DFT results

ScNbC2 in R-3m, rhombohedral, -0.5% isotropic strain within the (0001) plane by vdW-DF-C09 => density of states at the Fermi level 0.159 states/eV per atom, mean Fermi velocity 5.556 10⁵ m/s
Ba2ZrTiO6 in P4/mmm, +1.5% biaxial strain in the (001) plane by PBE => mean electron effective mass 0.65 electron masses
RuCoSi2 in P4/mmm, tetragonal, under an applied pressure of 6 GPa by PW91 => volume 11.6 Å³ per atom
Ge6TeSe5 in Cm, monoclinic by PBEsol => volume 22.5 Å³ per atom